{"compound": "GaAs(110) clean surface", "system": "reaction PH3(g) → PH2* + H* (dissociative adsorption; PH2 goes to the In atom and H to the As atom) at two bonded surface atoms (bare In and bare As), 1.35 nm² slab cell", "method": "r²SCAN+rVV10", "Bader net atomic charge on the reacting As atom, transition state [e]": -0.64, "Bader net atomic charge on the reacting In atom, transition state [e]": 0.82, "Bader net atomic charge on the reacting P atom, transition state [e]": 0.80, "Bader net atomic charge on the reacting H atom, transition state [e]": 0.02}